[r2SCAN on r2SCAN+rVV10 geometries] 2H-WS2 (space group P63/mmc) with N replacing 2.08% of the S atoms (7.7×10²⁰ cm⁻³), bulk layered crystal, periodic array of neutral dopants, at the undoped r2SCAN+rVV10 lattice, no spin-orbit coupling (remark: not checked against measurements): Fermi-surface spectral weight of the unfolded band = 58 %, N character of the band at the Fermi surface = 11 %, site-projected band weight at the Fermi surface (replaced atom, before doping) = 0.7 %
[r2SCAN meta-GGA] B-substituted 3C-SiC (F-43m) at a doping level of 1.5×10²¹ atoms/cm³ (3.12% of C lattice positions), periodic array of neutral dopants, at the undoped r2SCAN lattice, no spin-orbit coupling (remark: not checked against measurements): Fermi-surface spectral weight of the unfolded band = 61 %, B character of the band at the Fermi surface = 15 %, site-projected band weight at the Fermi surface (replaced atom, before doping) = 2.3 %
[TASK on r2SCAN geometries] Si (Fd-3m) with In on 3.12% of the Si sites (1.5×10²¹ cm⁻³), periodic array of neutral dopants, at the undoped r2SCAN lattice, no spin-orbit coupling (remark: not checked against measurements): Fermi-surface spectral weight of the unfolded band = 65 %, In character of the band at the Fermi surface = 14 %, site-projected band weight at the Fermi surface (replaced atom, before doping) = 3.1 %
[TASK on r2SCAN geometries] GaN:Zn (P6_3mc, N_Zn = 6.1×10²⁰ cm⁻³, substitutional on 1.39% of the Ga sublattice), periodic array of neutral dopants, at the undoped r2SCAN lattice, no spin-orbit coupling (remark: not checked against measurements): Fermi-surface spectral weight of the unfolded band = 61 %, Zn character of the band at the Fermi surface = 6.1 %, site-projected band weight at the Fermi surface (replaced atom, before doping) = 0.3 %
[TASK on r2SCAN geometries] Si3Ge (P-4m2) with In on 12.5% of the Ge sites (1.5×10²¹ cm⁻³), ordered alloy, periodic array of neutral dopants, at the undoped r2SCAN lattice, no spin-orbit coupling (remark: not checked against measurements): Fermi-surface spectral weight of the unfolded band = 68 %, In character of the band at the Fermi surface = 12 %, site-projected band weight at the Fermi surface (replaced atom, before doping) = 4.3 %
[LAK on r2SCAN geometries] ZnO (space group P63mc) doped with 2.6×10²¹ cm⁻³ H (6.25% of the O sublattice), periodic array of neutral dopants, at the undoped r2SCAN lattice, site symmetry 3m, no spin-orbit coupling (remark: not checked against measurements; another form is close in energy, and other methods may prefer it): Fermi-surface spectral weight of the unfolded band = 59 %, H character of the band at the Fermi surface = 2.1 %, site-projected band weight at the Fermi surface (replaced atom, before doping) = 3.5 %
[r2SCAN meta-GGA] niobium-doped In2O3 (Ia-3) containing 9.5×10²⁰ cm⁻³ of substitutional Nb_In (3.12% of that sublattice), periodic array of neutral dopants, site beside 6 O, at the undoped r2SCAN lattice, site symmetry 2, no spin-orbit coupling (remark: not checked against measurements; another form is close in energy, and other methods may prefer it): Fermi-surface spectral weight of the unfolded band = 69 %, Nb character of the band at the Fermi surface = 15 %, site-projected band weight at the Fermi surface (replaced atom, before doping) = 1.7 %
[HSE06 on r2SCAN+rVV10 geometries] 2H-MoS2 (P63/mmc) doped on the S site to As/(As + S) = 6.25% (2.3×10²¹ cm⁻³), bulk layered crystal, periodic array of neutral dopants, at the undoped r2SCAN+rVV10 lattice, no spin-orbit coupling (remark: not checked against measurements; the band is ill-defined at some k-points): Fermi-surface spectral weight of the unfolded band = 64 %, As character of the band at the Fermi surface = 8.0 %, site-projected band weight at the Fermi surface (replaced atom, before doping) = 2.4 %